[rev-vdW-DF2+SOC] intermetallic VCuAl, slab cut parallel to the (001) plane, about 8 Å thick: density of states within about 0.2 eV of the Fermi energy = 0.604 states/eV per atom
[r²SCAN+rVV10] Sc2MnGe2 in P4/mbm (remark: not the ground state): density of states within about 0.2 eV of the Fermi energy = 0.547 states/eV per atom, spin polarization P close to the Fermi level = -15.56 %, largest single-site spin moment (m_max) = 3.919 μB
[r²SCAN+D3(BJ)-ATM+SOC] rhombohedral intermetallic Ta₇Rh₆ (101̄1) surface in R3̄m, 13.3 Å film: density of states within about 0.2 eV of the Fermi energy = 0.970 states/eV per atom
[PBEsol] orthorhombic intermetallic TaAu₅ (010) surface in Amm2, 4.2 Å film: density of states within about 0.2 eV of the Fermi energy = 0.578 states/eV per atom
[r²SCAN+SOC] orthorhombic rhodium zinc boride (Rh₆Zn₅B) in Immm, (001) face, 6.1 Å film: density of states within about 0.2 eV of the Fermi energy = 0.822 states/eV per atom
[OFR2] orthorhombic hafnium tungsten oxide (HfWO₄) in Cmmm: density of states within about 0.2 eV of the Fermi energy = 0.744 states/eV per atom
[HSE06] Nb2W5 in R-3m, (10-11) surface, 7.6 Å film: density of states within about 0.2 eV of the Fermi energy = 0.595 states/eV per atom
[r2SCAN] tetragonal intermetallic Ag₅Al₂ (110) surface in I4/mmm, 6.5 Å film (remark: doubtful): density of states within about 0.2 eV of the Fermi energy = 0.269 states/eV per atom